Calculated properties

Calculations on In2TeSe (No. 186) with DFT (LDA) yield an elastic constant C44 of 7.76 GPa and a Poisson's ratio (Hill average) of 0.286.

With PBE+D3, we obtain for a (110)-oriented surface of chalcopyrite Ga2PAs (13.7 Å thick film) an electron affinity of 4.3 eV.